Calculated properties

HF-modified Si(100) (0.8 HF nm⁻² added to the bare p(2×2) buckled-dimer surface), recoil ejection of SiF from the surface, center-of-mass impulse on SiF along the outward normal, with its Si atom 1.49 Å below the highest atom and 3 Si-Si bonds to the substrate, cell area 1.18 nm², T = 0 K
functional: r2SCAN
mean length of its Si-Si bonds to the surface (before the kick): 2.37 Å
Si-F bond length within the group (before the kick): 1.62 Å
sum of Bader charges over the group's atoms prior to recoil: -0.02 e